Relaxed structures from a DFT study of these cases:
- a Si dangling bond (backed by two Si and one Ge) with N in place of the Si near the interface of SiO2 on Si0.5Ge0.5(001) strained to Si
- a Si dangling bond (backed by two Si and one Ge) near the interface of SiO2 on Si0.5Ge0.5(001) strained to Si

They can include metastable forms and reference structures, such as a clean host or a free molecule. Learned potentials proposed many of the starting structures, and made any amorphous part.

A periodic cell (Ge44H5NO69Si88, charge -2), relaxed in r2SCAN:
207
Lattice="10.8886 0 0 0 10.8886 0 0.5626 0.159 30.5215" pbc="T T T"
O 2.876 8.148 0.133
O 8.381 2.693 0.275
Si 1.722 7.079 0.643
Si 1.279 1.242 0.728
Si 4.412 4.133 0.681
N 8.436 7.261 0.658
Si 9.151 8.778 0.7
Si 4.007 9.233 0.708
Si 7.311 1.527 0.768
Si 9.418 3.88 0.798
Si 8.489 5.913 1.669
Ge 5.71 7.919 1.808
Si 2.81 5.385 1.916
Ge 0.22 8.274 2.018
Si 8.24 10.646 1.996
Si 2.835 10.884 1.995
Ge 5.791 2.828 2.079
Ge 0.051 2.674 2.179
Ge 4.25 1.403 3.346
Si 7.129 4.388 3.283
Ge 4.149 6.84 3.335
Si 1.524 4.07 3.41
Ge 9.776 6.809 3.45
Si 6.803 9.418 3.366
Ge 9.529 1.214 3.457
Si 1.528 9.6 3.465
Si 8.283 2.833 4.72
Si 2.903 2.761 4.784
Ge 5.557 5.449 4.756
Si 2.846 8.194 4.803
Si 8.304 8.2 4.75
Ge 5.559 10.847 4.801
Ge 0.183 5.392 4.873
Ge 0.101 10.851 4.893
Ge 1.533 1.389 6.204
Ge 6.961 1.422 6.159
Si 9.644 4.044 6.214
Si 4.212 4.111 6.202
Ge 6.969 6.825 6.182
Si 4.168 9.528 6.218
Si 9.584 9.505 6.24
Ge 1.544 6.834 6.251
Ge 0.15 2.753 7.647
Ge 5.581 2.771 7.613
Si 2.879 5.436 7.63
Si 8.287 5.401 7.582
Ge 5.591 8.221 7.616
Ge 10.992 8.189 7.64
Si 2.827 10.86 7.612
Si 8.273 10.901 7.601
Ge 4.169 1.375 8.991
Ge 9.626 1.356 9.046
Si 1.543 4.096 9.034
Si 6.974 4.092 9.032
Ge 4.211 6.823 9.048
Ge 9.615 6.77 9.017
Si 1.495 9.533 9.033
Si 6.95 9.57 9.031
Si 2.879 2.758 10.433
Ge 11.022 5.397 10.434
Si 2.847 8.217 10.437
Si 8.283 8.183 10.387
Ge 5.539 10.903 10.427
Si 8.299 2.763 10.454
Ge 5.603 5.422 10.458
Ge 11.014 10.851 10.466
Ge 1.552 1.369 11.843
Ge 1.53 6.789 11.833
Si 9.588 9.488 11.81
Si 4.159 9.585 11.843
Ge 6.905 1.41 11.861
Si 4.214 4.083 11.858
Si 9.654 4.079 11.868
Ge 6.995 6.825 11.864
Si 2.899 5.422 13.248
Ge 10.953 8.126 13.206
Ge 5.571 8.256 13.193
Si 8.21 10.813 13.169
Ge 11.06 2.74 13.254
Si 8.334 5.426 13.279
Si 2.854 10.899 13.315
Ge 5.552 2.802 13.365
Ge 9.598 1.257 14.499
Ge 4.254 6.863 14.622
Si 1.449 9.455 14.555
Si 1.582 4.084 14.65
Si 7.012 4.155 14.736
Si 6.903 9.546 14.669
Ge 4.163 1.404 14.821
Ge 9.634 6.787 14.757
Si 10.922 10.726 15.862
Si 8.363 2.665 15.965
Si 2.791 8.177 15.973
Ge 11.12 5.392 16.094
Ge 5.806 5.717 16.117
Si 8.253 8.239 16.082
Si 3.01 3.001 16.218
Ge 5.608 10.895 16.181
O 1.066 0.876 16.603
Si 10.069 3.612 17.248
Si 7.309 1.171 17.423
Si 4.224 4.607 17.354
Si 1.822 6.585 17.397
Si 3.974 9.605 17.369
Si 9.426 9.754 17.367
Si 0.794 2.006 17.73
O 2.287 2.66 17.716
Ge 6.936 7.184 17.783
O 3.063 5.64 17.919
O 8.407 10.934 17.925
H 3.064 10.553 18.073
O 5.009 3.977 18.641
H 9.645 4.002 18.605
O 6.808 2.012 18.737
O 1.108 7.207 18.727
O 9.992 8.965 18.701
Si 5.338 8.557 18.899
O 11.223 1.222 19.074
Si 6.319 3.41 19.39
O 7.543 4.482 19.436
O 9.593 6.42 19.488
Si 10.635 7.675 19.452
Si 8.007 6.036 19.671
O 5.942 9.85 19.746
O 4.762 7.534 20.061
Si 10.929 1.245 20.657
O 5.848 3.118 20.895
O 11.048 8.145 20.946
O 9.338 1.188 21.02
O 0.675 2.613 21.208
Si 5.644 10.418 21.238
O 4.648 0.799 21.29
O 7.752 6.32 21.267
O 0.701 10.781 21.28
O 3.261 2.983 21.53
Si 4.573 7.678 21.668
Si 4.72 2.352 21.753
O 1.592 4.98 21.94
Si 10.93 9.437 21.912
O 7.04 10.913 21.859
O 3.049 7.276 22.022
Si 8.597 0.261 22.141
Si 1.79 3.36 22.101
O 4.937 9.212 22.07
O 9.345 9.713 22.144
O 5.536 6.688 22.495
Si 7.027 6.109 22.711
Si 2.345 6.083 22.86
O 6.982 4.547 23.161
O 5.217 2.519 23.284
O 0.769 9.155 23.314
O 8.751 0.959 23.578
O 1.541 2.829 23.6
O 3.494 5.247 23.631
O 7.723 6.952 23.902
O 1.369 6.706 23.976
Si 6.207 3.491 24.132
H 1.971 3.247 24.357
Si 0.668 8.064 24.506
O 10.029 7.71 24.793
Si 8.11 1.201 25.041
O 7.214 2.55 24.965
O 5.333 4.342 25.191
Si 3.913 5.104 25.182
Si 8.587 7.196 25.258
O 7.207 10.791 25.442
O 2.724 4.182 25.798
O 1.356 8.642 25.824
O 4.039 6.559 25.852
O 9.345 1.452 26.044
O 8.709 5.791 26.061
O 7.967 8.364 26.196
O 5.449 8.808 26.218
H 2.845 10.593 26.395
Si 6.885 9.548 26.457
O 0.758 2.694 26.769
Si 4.557 7.647 26.947
Si 2.156 9.444 26.992
Si 10.148 2.218 27.228
Si 2.054 3.582 27.159
O 9.329 3.593 27.536
Si 8.998 5.192 27.554
O 3.263 8.39 27.573
O 3.172 2.653 27.841
O 6.911 10.176 27.943
O 5.383 4.138 27.957
O 5.435 6.82 28.027
O 1.715 4.847 28.083
O 1.126 9.974 28.111
O 10.262 6.022 28.152
O 5.36 1.427 28.277
O 10.302 1.114 28.405
O 7.658 5.422 28.415
Si 4.611 2.83 28.563
Si 6.066 5.456 28.655
Si 6.168 0.232 29.045
Si 0.631 5.542 29.077
Si 10.988 10.704 29.147
O 9.94 9.598 29.69
O 1.424 6.718 29.838
O 7.274 0.994 29.927
O 5.154 10.201 29.894
O 10.956 4.377 30.03
O 4.424 3.146 30.136
H 2.405 2.242 30.191
O 5.759 5.385 30.236
O 0.871 0.337 30.456

A periodic cell (Ge44H5NO69Si88), relaxed in HSE06:
207
Lattice="10.8886 0 0 0 10.8886 0 0.5626 0.159 30.5215" pbc="T T T"
O 2.95 8.119 0.169
O 8.332 2.775 0.311
Si 1.253 1.138 0.628
Si 4.387 4.147 0.635
Si 1.735 7.073 0.59
Si 4.068 9.252 0.607
Si 7.289 1.58 0.778
Si 9.366 3.955 0.834
Si 8.924 8.853 0.896
N 7.738 7.516 1.233
Si 2.846 5.416 1.888
Si 8.288 5.902 1.904
Ge 0.127 8.19 1.95
Ge 5.945 8.176 1.886
Si 2.848 10.843 1.96
Ge 0.12 2.703 2.086
Ge 5.726 2.83 2.057
Si 8.269 10.804 2.102
Ge 4.337 6.782 3.244
Ge 4.222 1.393 3.337
Si 1.571 4.08 3.378
Si 7.064 4.317 3.354
Si 1.502 9.551 3.381
Ge 9.67 1.284 3.478
Ge 9.779 6.793 3.498
Si 6.932 9.584 3.537
Si 8.357 2.837 4.731
Si 2.941 8.197 4.668
Si 2.911 2.766 4.778
Ge 5.596 5.444 4.83
Si 8.367 8.219 4.821
Ge 5.524 0.027 4.862
Ge 0.224 5.362 4.863
Ge 0.177 10.833 4.886
Ge 1.572 1.39 6.211
Ge 7.005 1.448 6.163
Si 4.222 4.092 6.218
Si 9.678 4.058 6.235
Ge 1.636 6.829 6.165
Ge 7.008 6.843 6.218
Si 4.164 9.519 6.205
Si 9.658 9.525 6.269
Ge 0.174 2.744 7.65
Ge 5.625 2.784 7.622
Si 2.905 5.436 7.622
Si 8.331 5.414 7.6
Ge 0.205 8.184 7.603
Ge 5.597 8.228 7.616
Si 2.858 10.86 7.616
Si 8.314 10.914 7.602
Ge 4.215 1.371 8.986
Si 1.569 4.098 9.025
Si 7.013 4.106 9.041
Ge 4.23 6.822 9.048
Ge 9.689 6.782 8.995
Si 1.539 9.536 9.037
Si 6.976 9.581 9.014
Ge 9.651 1.363 9.059
Si 2.913 2.76 10.413
Ge 11.059 5.399 10.433
Si 2.878 8.22 10.442
Si 8.328 8.192 10.351
Ge 5.579 10.906 10.429
Si 8.324 2.77 10.462
Ge 5.629 5.428 10.453
Ge 11.043 10.848 10.46
Ge 1.587 1.37 11.826
Si 4.24 4.082 11.845
Ge 1.56 6.793 11.838
Ge 7.034 6.835 11.837
Si 9.613 9.489 11.799
Si 4.191 9.587 11.838
Ge 6.934 1.415 11.868
Si 9.683 4.085 11.864
Ge 11.089 2.739 13.237
Si 2.933 5.42 13.238
Ge 10.973 8.131 13.201
Ge 5.605 8.255 13.177
Si 8.24 10.808 13.16
Si 8.359 5.432 13.263
Si 2.884 10.9 13.303
Ge 5.571 2.806 13.36
Ge 9.629 1.257 14.483
Si 1.479 9.461 14.545
Si 1.61 4.083 14.631
Ge 4.285 6.862 14.61
Si 7.035 4.164 14.719
Ge 9.65 6.79 14.749
Si 6.929 9.544 14.656
Ge 4.181 1.404 14.814
Si 8.387 2.667 15.934
Si 10.945 10.725 15.853
Si 2.817 8.176 15.958
Ge 11.145 5.389 16.063
Ge 5.829 5.718 16.108
Si 8.257 8.23 16.075
Si 3.019 2.999 16.209
Ge 5.63 10.889 16.161
O 1.074 0.867 16.611
Si 10.087 3.615 17.215
Si 4.237 4.604 17.34
Si 9.437 9.748 17.343
Si 7.33 1.175 17.395
Si 1.836 6.584 17.38
Si 3.998 9.604 17.354
Si 0.801 2.007 17.727
O 2.291 2.662 17.694
Ge 6.948 7.176 17.786
O 3.079 5.643 17.888
O 8.428 10.94 17.881
H 3.083 10.561 18.032
O 5.03 3.977 18.614
H 9.641 4.037 18.553
O 6.822 2.019 18.695
O 1.106 7.2 18.698
O 10.002 8.953 18.662
Si 5.346 8.559 18.903
O 11.219 1.249 19.076
Si 6.33 3.403 19.372
O 7.557 4.471 19.419
Si 10.645 7.678 19.437
O 9.6 6.428 19.494
Si 8.025 6.017 19.674
O 5.951 9.848 19.741
O 4.758 7.544 20.058
Si 10.928 1.268 20.661
O 5.846 3.103 20.867
O 11.063 8.174 20.917
O 9.341 1.213 21.032
O 0.674 2.637 21.2
Si 5.647 10.422 21.23
O 4.642 0.793 21.265
O 7.755 6.28 21.266
O 0.699 10.804 21.28
O 3.261 2.989 21.517
Si 4.713 2.344 21.725
Si 4.58 7.687 21.665
O 7.039 10.93 21.849
Si 10.924 9.455 21.891
O 1.604 4.988 21.959
O 3.06 7.283 22.03
Si 8.595 0.269 22.13
Si 1.794 3.367 22.093
O 4.947 9.217 22.066
O 9.339 9.721 22.11
O 5.548 6.701 22.489
Si 7.022 6.091 22.704
Si 2.346 6.101 22.868
O 6.942 4.543 23.186
O 5.206 2.502 23.258
O 0.731 9.165 23.31
O 8.75 0.935 23.587
O 1.548 2.821 23.587
O 3.486 5.279 23.665
O 7.745 6.922 23.89
O 1.365 6.732 23.977
Si 6.172 3.465 24.128
H 1.967 3.252 24.337
Si 0.653 8.081 24.5
O 10.027 7.711 24.839
Si 8.085 1.181 25.029
O 7.186 2.524 24.958
O 5.277 4.273 25.209
Si 3.887 5.084 25.204
Si 8.584 7.173 25.248
O 7.184 10.765 25.426
O 2.663 4.188 25.808
O 1.346 8.674 25.817
O 4.051 6.514 25.923
O 9.294 1.428 26.075
O 8.71 5.765 26.059
O 7.919 8.321 26.188
O 5.409 8.824 26.285
Si 6.872 9.531 26.44
H 2.691 10.641 26.652
O 0.755 2.586 26.829
Si 4.528 7.641 26.985
Si 2.041 3.514 27.147
Si 2.054 9.391 27.079
Si 10.123 2.151 27.254
Si 9.012 5.165 27.537
O 9.361 3.567 27.577
O 3.209 8.352 27.606
O 3.221 2.625 27.784
O 6.962 10.195 27.923
O 5.407 4.168 27.973
O 1.691 4.725 28.14
O 10.277 6.017 28.129
O 5.433 6.849 28.085
O 0.946 9.749 28.22
O 5.44 1.484 28.298
O 10.24 1.014 28.433
O 7.688 5.435 28.429
Si 4.627 2.856 28.534
Si 6.093 5.481 28.657
Si 6.222 0.252 29.004
Si 0.64 5.538 29.047
Si 10.838 10.576 29.205
O 1.478 6.712 29.775
O 9.734 9.53 29.834
O 5.165 10.208 29.806
O 7.3 0.942 29.983
H 2.388 1.991 29.992
O 4.36 3.186 30.101
O 10.891 4.519 30.108
O 5.805 5.395 30.254
O 0.75 0.21 30.517

A periodic cell (Ge44H5NO69Si88, charge -1, net moment 1 μB), relaxed in HSE06:
207
Lattice="10.8886 0 0 0 10.8886 0 0.5626 0.159 30.5215" pbc="T T T"
O 2.937 8.125 0.158
O 8.335 2.764 0.297
Si 1.73 7.083 0.605
Si 4.061 9.244 0.636
Si 1.273 1.15 0.663
Si 4.396 4.161 0.652
Si 7.294 1.58 0.783
Si 9.338 3.959 0.873
Si 8.946 8.881 0.861
N 7.768 7.558 1.15
Si 8.236 5.911 1.823
Ge 5.939 8.154 1.833
Si 2.844 5.425 1.9
Ge 0.121 8.203 1.958
Si 2.849 10.834 1.978
Ge 0.11 2.702 2.091
Ge 5.739 2.836 2.067
Si 8.277 10.803 2.1
Ge 4.327 6.816 3.238
Ge 4.227 1.395 3.337
Si 7.118 4.317 3.327
Si 1.563 4.081 3.378
Ge 9.738 6.766 3.447
Si 1.505 9.54 3.397
Ge 9.658 1.29 3.488
Si 6.91 9.565 3.5
Si 8.335 2.828 4.747
Si 2.931 8.181 4.689
Si 2.908 2.767 4.774
Ge 0.199 5.371 4.844
Ge 5.602 5.434 4.784
Si 8.354 8.209 4.788
Ge 0.165 10.827 4.885
Ge 5.531 10.904 4.852
Ge 1.566 1.385 6.203
Ge 7.003 1.428 6.176
Si 4.228 4.099 6.199
Si 9.67 4.055 6.228
Ge 1.611 6.822 6.17
Ge 6.999 6.832 6.195
Si 4.163 9.516 6.201
Si 9.64 9.509 6.253
Ge 0.168 2.741 7.641
Ge 5.615 2.779 7.612
Si 2.898 5.427 7.609
Si 8.32 5.41 7.59
Ge 0.179 8.176 7.601
Ge 5.597 8.22 7.604
Si 2.852 10.855 7.61
Si 8.303 10.886 7.604
Ge 4.205 1.37 8.98
Ge 9.643 1.353 9.045
Si 1.566 4.089 9.019
Si 7.003 4.1 9.031
Ge 4.222 6.817 9.035
Ge 9.668 6.777 8.997
Si 1.525 9.529 9.026
Si 6.97 9.561 9.02
Si 2.903 2.753 10.414
Ge 5.62 5.422 10.446
Ge 11.051 5.392 10.422
Si 2.868 8.214 10.43
Si 8.314 8.178 10.365
Ge 5.569 10.899 10.42
Si 8.316 2.762 10.45
Ge 11.033 10.843 10.454
Ge 1.576 1.363 11.824
Si 4.232 4.078 11.841
Ge 1.552 6.786 11.828
Ge 7.02 6.823 11.845
Si 9.605 9.483 11.797
Si 4.179 9.582 11.83
Ge 6.926 1.408 11.859
Si 9.674 4.078 11.855
Ge 11.079 2.735 13.232
Si 2.923 5.416 13.233
Ge 10.967 8.125 13.196
Ge 5.59 8.251 13.174
Si 8.231 10.803 13.157
Si 8.35 5.421 13.262
Si 2.873 10.893 13.299
Ge 5.564 2.799 13.354
Ge 9.62 1.254 14.481
Si 1.469 9.455 14.544
Si 1.6 4.079 14.626
Ge 4.271 6.859 14.608
Si 7.025 4.155 14.717
Ge 9.641 6.784 14.743
Si 6.917 9.539 14.652
Ge 4.173 1.399 14.808
Si 10.934 10.72 15.85
Si 8.376 2.661 15.934
Si 2.806 8.172 15.96
Ge 11.136 5.386 16.06
Ge 5.819 5.713 16.103
Si 8.247 8.225 16.069
Si 3.011 2.995 16.202
Ge 5.622 10.886 16.16
O 1.062 0.855 16.621
Si 10.077 3.612 17.211
Si 4.228 4.6 17.334
Si 9.426 9.743 17.337
Si 7.322 1.17 17.395
Si 1.828 6.578 17.379
Si 3.99 9.6 17.354
Si 0.792 2.008 17.723
O 2.284 2.659 17.69
Ge 6.938 7.173 17.783
O 3.07 5.637 17.89
O 8.418 10.933 17.885
H 3.078 10.555 18.041
O 5.022 3.972 18.612
H 9.637 4.028 18.555
O 6.816 2.015 18.699
O 1.098 7.191 18.701
O 9.994 8.947 18.659
Si 5.338 8.555 18.901
O 11.213 1.262 19.08
Si 6.322 3.4 19.369
O 7.548 4.469 19.424
Si 10.636 7.673 19.433
O 9.591 6.423 19.495
Si 8.013 6.018 19.672
O 5.943 9.845 19.744
O 4.753 7.542 20.061
Si 10.922 1.269 20.663
O 5.837 3.101 20.866
O 11.053 8.172 20.914
O 9.334 1.212 21.033
O 0.667 2.632 21.218
Si 5.642 10.419 21.232
O 4.638 0.791 21.272
O 7.748 6.285 21.267
O 0.693 10.802 21.272
O 3.255 2.984 21.523
Si 4.709 2.343 21.73
Si 4.574 7.685 21.667
O 7.035 10.924 21.849
Si 10.92 9.454 21.888
O 1.599 4.986 21.957
O 3.054 7.28 22.031
Si 8.59 0.269 22.134
Si 1.791 3.367 22.103
O 4.941 9.216 22.069
O 9.337 9.723 22.113
O 5.543 6.701 22.492
Si 7.02 6.096 22.708
Si 2.339 6.099 22.87
O 6.942 4.545 23.182
O 5.206 2.504 23.26
O 0.738 9.167 23.3
O 8.743 0.941 23.585
O 1.55 2.83 23.601
O 3.477 5.274 23.665
O 7.739 6.927 23.894
O 1.351 6.731 23.969
Si 6.172 3.471 24.13
H 1.959 3.265 24.355
Si 0.651 8.087 24.496
O 10.02 7.733 24.821
Si 8.087 1.189 25.035
O 7.187 2.532 24.956
O 5.276 4.284 25.203
Si 3.885 5.093 25.207
Si 8.583 7.187 25.252
O 7.188 10.775 25.433
O 2.665 4.205 25.822
O 1.351 8.676 25.805
O 4.053 6.533 25.901
O 9.304 1.443 26.064
O 8.725 5.782 26.058
O 7.923 8.337 26.188
O 5.413 8.83 26.268
Si 6.87 9.543 26.451
H 2.721 10.638 26.595
O 0.759 2.609 26.807
Si 4.533 7.65 26.976
Si 2.07 9.408 27.058
Si 10.131 2.172 27.247
Si 2.04 3.53 27.164
Si 9.014 5.18 27.543
O 9.36 3.582 27.56
O 3.214 8.364 27.59
O 3.216 2.635 27.794
O 6.942 10.199 27.93
O 5.399 4.17 27.965
O 10.274 6.024 28.142
O 5.433 6.85 28.065
O 1.674 4.731 28.157
O 0.97 9.797 28.184
O 5.429 1.483 28.305
O 10.257 1.045 28.42
O 7.677 5.439 28.411
Si 4.625 2.86 28.548
Si 6.085 5.482 28.655
Si 6.206 0.253 29.027
Si 0.625 5.539 29.081
Si 10.869 10.612 29.192
O 1.472 6.718 29.786
O 9.766 9.57 29.799
O 5.15 10.214 29.826
O 7.296 0.945 29.984
H 2.427 2.023 30.049
O 4.372 3.199 30.11
O 10.875 4.523 30.135
O 5.794 5.405 30.244
O 0.79 0.238 30.491

A periodic cell (Ge44H5NO69Si88, charge -2), relaxed in HSE06:
207
Lattice="10.8886 0 0 0 10.8886 0 0.5626 0.159 30.5215" pbc="T T T"
O 2.884 8.141 0.152
O 8.377 2.699 0.3
Si 1.29 1.226 0.737
Si 4.42 4.143 0.69
Si 1.733 7.072 0.656
N 8.432 7.273 0.689
Si 9.159 8.782 0.718
Si 4.02 9.219 0.729
Si 7.312 1.528 0.782
Si 9.421 3.879 0.817
Si 8.503 5.922 1.687
Ge 5.738 7.888 1.802
Si 2.823 5.392 1.933
Ge 0.226 8.271 2.027
Si 8.24 10.645 2.009
Si 2.837 10.869 2.009
Ge 5.791 2.829 2.089
Ge 0.057 2.662 2.186
Si 7.129 4.401 3.284
Ge 4.152 6.855 3.346
Ge 4.247 1.402 3.352
Si 1.531 4.066 3.412
Si 6.8 9.41 3.369
Ge 9.526 1.213 3.467
Ge 9.784 6.815 3.466
Si 1.53 9.599 3.48
Si 8.281 2.84 4.718
Si 2.904 2.762 4.79
Ge 5.555 5.455 4.76
Si 2.843 8.196 4.815
Si 8.303 8.204 4.755
Ge 5.559 10.843 4.801
Ge 0.189 5.385 4.876
Ge 0.098 10.851 4.9
Ge 1.534 1.389 6.208
Ge 6.961 1.423 6.154
Si 9.642 4.042 6.215
Si 4.212 4.112 6.204
Ge 6.971 6.825 6.185
Si 4.167 9.53 6.223
Si 9.581 9.505 6.246
Ge 1.544 6.83 6.256
Ge 0.148 2.753 7.647
Ge 5.581 2.771 7.61
Si 2.881 5.434 7.632
Si 8.288 5.399 7.581
Ge 5.591 8.221 7.616
Ge 10.991 8.187 7.638
Si 2.827 10.859 7.614
Si 8.271 10.904 7.6
Ge 4.169 1.377 8.989
Ge 9.624 1.357 9.046
Si 1.543 4.096 9.033
Si 6.975 4.09 9.028
Ge 4.21 6.825 9.048
Ge 9.613 6.77 9.015
Si 1.494 9.531 9.03
Si 6.949 9.573 9.028
Si 2.877 2.759 10.428
Ge 11.022 5.399 10.43
Si 2.843 8.219 10.434
Si 8.281 8.185 10.38
Ge 5.539 10.905 10.424
Si 8.295 2.764 10.452
Ge 5.603 5.42 10.451
Ge 11.012 10.849 10.46
Ge 1.552 1.366 11.834
Si 4.212 4.083 11.849
Ge 1.529 6.79 11.832
Si 9.585 9.487 11.803
Si 4.154 9.588 11.836
Ge 6.904 1.41 11.86
Si 9.65 4.081 11.86
Ge 6.993 6.826 11.855
Ge 11.057 2.739 13.239
Si 2.901 5.421 13.238
Ge 10.949 8.13 13.202
Ge 5.565 8.256 13.18
Si 8.21 10.808 13.161
Si 8.331 5.426 13.268
Si 2.852 10.898 13.308
Ge 5.545 2.802 13.358
Ge 9.6 1.256 14.486
Si 1.58 4.081 14.631
Ge 4.251 6.863 14.613
Si 1.45 9.458 14.552
Si 7.007 4.158 14.722
Ge 9.626 6.788 14.746
Si 6.896 9.544 14.655
Ge 4.156 1.402 14.814
Si 8.358 2.664 15.939
Si 10.917 10.725 15.854
Si 2.79 8.177 15.966
Ge 11.119 5.39 16.066
Ge 5.803 5.719 16.106
Si 8.233 8.231 16.07
Si 2.996 3 16.204
Ge 5.604 10.889 16.168
O 1.048 0.856 16.63
Si 10.061 3.614 17.215
Si 4.216 4.604 17.336
Si 9.41 9.747 17.34
Si 7.307 1.173 17.4
Si 1.817 6.579 17.378
Si 3.975 9.6 17.363
Si 0.779 2.014 17.725
O 2.27 2.665 17.695
Ge 6.927 7.179 17.782
O 3.057 5.638 17.897
O 8.403 10.936 17.895
H 3.065 10.551 18.06
O 5.009 3.974 18.615
H 9.622 4.022 18.562
O 6.808 2.021 18.706
O 1.091 7.197 18.701
O 9.981 8.951 18.662
Si 5.331 8.556 18.904
O 11.206 1.273 19.087
Si 6.311 3.408 19.371
O 7.534 4.48 19.43
Si 10.626 7.674 19.427
O 9.584 6.422 19.484
Si 8.004 6.029 19.67
O 5.932 9.848 19.747
O 4.762 7.538 20.068
Si 10.919 1.267 20.669
O 5.83 3.108 20.868
O 11.048 8.164 20.909
O 9.333 1.205 21.039
O 0.665 2.622 21.24
Si 5.641 10.416 21.238
O 4.644 0.793 21.289
O 7.754 6.307 21.265
O 0.693 10.794 21.264
O 3.253 2.973 21.534
Si 4.713 2.347 21.742
Si 4.581 7.68 21.674
Si 10.924 9.446 21.884
O 7.038 10.911 21.851
O 1.601 4.976 21.965
O 3.062 7.269 22.029
Si 8.592 0.258 22.14
Si 1.792 3.358 22.121
O 4.936 9.214 22.073
O 9.341 9.713 22.113
O 5.556 6.706 22.502
Si 7.04 6.11 22.714
Si 2.35 6.088 22.873
O 6.974 4.552 23.163
O 5.221 2.52 23.265
O 0.758 9.158 23.285
O 8.745 0.925 23.589
O 1.558 2.822 23.618
O 3.495 5.26 23.651
O 7.757 6.94 23.899
O 1.366 6.724 23.971
Si 6.204 3.485 24.123
H 1.979 3.243 24.375
Si 0.673 8.088 24.493
O 10.04 7.742 24.812
O 7.213 2.541 24.944
Si 8.106 1.195 25.045
O 5.325 4.319 25.189
Si 3.916 5.096 25.196
Si 8.603 7.207 25.262
O 7.2 10.796 25.465
O 2.724 4.181 25.81
O 1.384 8.689 25.784
O 4.059 6.545 25.867
O 9.339 1.462 26.042
O 8.74 5.81 26.07
O 7.959 8.369 26.189
O 5.447 8.806 26.241
H 2.872 10.609 26.436
Si 6.881 9.55 26.473
O 0.766 2.682 26.771
Si 4.557 7.64 26.961
Si 2.162 9.451 26.99
Si 10.153 2.216 27.224
Si 2.053 3.577 27.167
O 9.347 3.598 27.532
Si 9.01 5.195 27.559
O 3.251 8.376 27.565
O 3.174 2.659 27.855
O 5.388 4.133 27.968
O 5.429 6.814 28.043
O 6.902 10.178 27.957
O 1.697 4.835 28.087
O 1.109 9.956 28.096
O 10.261 6.021 28.182
O 5.353 1.428 28.311
O 10.303 1.104 28.393
O 7.657 5.415 28.399
Si 4.609 2.835 28.58
Si 6.071 5.451 28.66
Si 6.166 0.231 29.067
Si 0.632 5.534 29.095
Si 10.991 10.698 29.141
O 9.948 9.603 29.71
O 7.274 0.992 29.944
O 1.441 6.696 29.857
O 5.164 10.2 29.922
O 4.414 3.169 30.145
O 10.958 4.376 30.052
H 2.445 2.234 30.224
O 5.777 5.381 30.24
O 0.896 0.34 30.429
